| Crystal | Space group | Theory | Bulk modulus B [GPa] |
|---|---|---|---|
| Li2CdSiSe4 | I-4 | PBEsol | 36 |
| ordered BeS0.5Se0.5 | I-42d, No. 122 | PBEsol | 88 |
| Hf2Zr2Co4ZnCd | C2 | PBEsol | 157 |
| ordered Zn0.25Cd0.5Hg0.25Se | Cm, No. 8 | LDA | 58 |